1. wurtzite Al₀.₆₇Sc₀.₃₃N(0001) film sandwiched between two Pt(111) electrodes under short-circuit boundary conditions, 8 cation planes thick, ordered alloy with zigzag chains of the rarer cation, fcc Pt strained to fit the film, abrupt single-domain model, with 1/3 N removed for each outermost cation at its top interface, polarized toward the top interface, planes counted from the interface that the polarization points away from: r²SCAN+rVV10 (remark: not checked against measurements) local density of states at the Fermi energy in cation plane 7 0.0030 per eV per cation, local density of states at the Fermi energy in cation plane 8 0.039 per eV per cation